[r²SCAN] monoclinic Bi1 La3 S6 (space group P2₁/m): atomic volume = 25 A^3/atom
[r²SCAN] orthorhombic Ag2 Ba1 Mg10 (space group Fmmm): atomic volume = 24 A^3/atom